Simulation summary

1. thallium palladium oxide (TlPd<sub>3</sub>O<sub>4</sub>) (Fm-3m): DFT (r2SCAN) energy above hull 0.0 meV/atom, cohesive energy 3.95 eV/atom, density 8.77 g/cm³, formation energy with spin-orbit coupling -0.714 eV/atom [observed: density = 8.74 g/cm³ (cubic)]